First-principles data

## Bh CoPt(112̄0) surface (space group P6̄m2), 6.7 Å thick
DFT-PBEsol results
work function Φ: 5.0 eV

## Al₂As₅Ga₃(0 1 0) surface (space group Cm), 8.1 Å thick
DFT-PBEsol results
surface energy: 0.7 J/m²

## cubic rubidium borohydride(0 0 1) surface (space group F4̄3m), 13.9 Å thick
DFT-PBE results
VBM depth below vacuum: 6.6 eV

## Cr₂O₈PbSn (space group Immm)
DFT-PBEsol results
ΔHf: -1.6 eV per atom

## CdMg₃Te₆Zn₂ (space group P31m)
DFT-PBEsol results
ΔHf: -0.6 eV per atom

## N₄NbO₄Ta₃ (space group Cm)
DFT-PBEsol results
formation energy referenced to the C2/m phases of TaNO and NbNO: 3.791 meV per atom

## CdHgSSe (space group P3m1)
DFT-PBE results
computed E_LUMO − E_HOMO: 0.000 eV
computed widest band gap in the vicinity of the Fermi level: 0.245 eV

## As₃GaIn₂(1 0 0) surface (space group I4̄m2), 4.2 Å thick
DFT (LDA) results
remark: doubtful: it includes the strain energy of another functional's geometry
surface energy: 0.6 J/m²

## Mo₃S₆Se₂W (space group P3m1), neutral Se-site vacancy (V(Se)) (next to 3 W), 36 atoms/cell
PBE+D3(BJ) results
average outward displacement of the defect's nearest neighbors: -0.060 Å
greatest distance moved by any host atom: 0.070 Å

## NiIrGe (space group P4/nmm), Co substituting for Ni, 12.5% Co
DFT-PBEsol results
spin polarisation of the electronic states near the Fermi level: -6.32 %
net spin magnetization integrated over the cell: 1.469 μB
largest local magnetic moment (spin contribution): 0.928 μB

## BaSrCuO3 (space group C2/m), (100) surface, 13.0 Å film
DFT-PBE results
surface energy: 0.4 J/m²

## YSc2In2N5 (space group Immm), (010) surface, 7.0 Å film
DFT-PBEsol results
EA: 2.6 eV

## Cr₂NiTe₄ (space group C2/m)
MACE-MPA-0 (machine-learned potential) results
isotropic shear modulus μ (Hill approximation): 24.95 GPa
Hill-averaged Young's modulus: 65.74 GPa

## Fe₂MnNi₅ (space group C222)
DFT-r2SCAN results
N(E) within ~0.4 eV of EF: 0.647 states/eV per atom
spin polarisation of the electronic states near the Fermi level: -55.12 %
largest local magnetic moment (spin contribution): 3.392 μB

## alpha-gallium oxide(0001) surface (space group R3̄c), 4.5 Å thick
DFT-PBEsol results
surface energy: 1.2 J/m²

## As₃RbZn₄ (space group P4/mmm), neutral Zn on the As site (Zn(As)) (4-fold site), 32-atom supercell, elemental reference states
SevenNet-l3i5 (machine-learned potential) results
formation energy: 1.3 eV

## CHf₂N(101̄0) surface (space group P3̄m1), 11.0 Å thick
DFT-PBEsol results
work function Φ: 3.4 eV

## CCs₂GeS (space group P6̄m2), Sb substitutional on Ge (Sb(Ge)), 1 in every 7 substituted
PBE+D3 results
remark: doubtful: it includes the strain energy of another functional's geometry
energy of substitution: -0.2 eV

## Hf₂N₃Nb (space group P3̄m1), Ta substitutional on Nb (Ta(Nb)), 1 in every 4 substituted
DFT-PBE results
energy of substitution: 0.3 eV

## fcc iridium(0 0 1) surface, 21.1 Å thick
DFT-PBE results
remark: doubtful: it includes the strain energy of another functional's geometry
surface energy: 2.8 J/m²

## CLi (space group Immm), P substitutional on C (P(C)), 1 in every 16 substituted
revPBE results
net spin magnetization integrated over the cell: 1 μB
largest local magnetic moment (spin contribution): 0.340 μB

## Si₂TiZr (space group Pmn2₁)
DFT (LDA) results
volume per atom: 16 Å³ per atom

## TaNbN2 (space group Amm2)
DFT-PBE results
isotropic shear modulus μ (Hill approximation): 230.5 GPa
Hill-averaged Young's modulus: 561.2 GPa
Poisson's ratio (Hill): 0.217
longitudinal acoustic velocity (polycrystalline average): 7.451 km/s
polycrystalline transverse sound velocity: 4.478 km/s
Debye temperature from elastic constants: 665.1 K

## CdPbSeTe(112̄0) surface (space group R3m), 8.5 Å thick
r²SCAN+rVV10 results
remark: doubtful: it includes the strain energy of another functional's geometry
surface energy: 0.4 J/m²